Simulation summary

r2SCAN meta-GGA gives YCo5 (space group P6/mmm) an average atomic basin volume of yttrium from Bader analysis of 14.3 Å^3 and an average atomic basin volume of cobalt from Bader analysis of 13.7 Å^3.

r2SCAN meta-GGA gives Hf2TaVGe2 (space group Immm, no. 71) a reflectivity (450 nm) of 48 %, a reflectivity (550 nm) of 53 %, a reflectivity (633 nm) of 56 % and a reflectivity (650 nm) of 56 %.